crystal; case; method; remark; ³³S Fermi contact hyperfine coupling [MHz]; ³³S axial hyperfine coupling constant b (where A∥ = a + 2b) [MHz]
cubic gallium(III) arsenide; V_{Ga}–S_{As} pair, charge 0, spin 1, about Cs symmetry, nucleus: S with 3 Ga at 2.37 Å, part of the defect, 4.01 Å from the atom with the most spin; HSE06; "the ground state is unsure; the isotropic part lacks core polarization"; -0.71; -0.18